Calculated properties

Within rSCAN, a two-dimensional structure of AlBSb2 is found to have a conduction band minimum below the vacuum level of 4.08 eV.
A two-dimensional structure of WS2 (+3% uniaxial strain along a shortest lattice vector) was studied in WC, where its conduction band minimum below the vacuum level equals 4.05 eV.
Within HSE06 hybrid DFT, a two-dimensional structure of MoS2 is found to have a conduction band minimum below the vacuum level of 4.19 eV.
A two-dimensional structure of InS (-0.75% uniaxial strain in its plane, at right angles to a shortest lattice vector) was studied in DFT (PBE), where its conduction band minimum below the vacuum level equals 4.64 eV.